Computed values

According to PBEsol, ordered In0.5Ga0.25Al0.25Sb0.75As0.25 (Amm2) has a mean distance from As to its 4 nearest neighbours of 2.572 Å.
According to PBEsol, In4GaSbAs4 (Imm2) has a mean distance from As to its 4 nearest neighbours of 2.619 Å.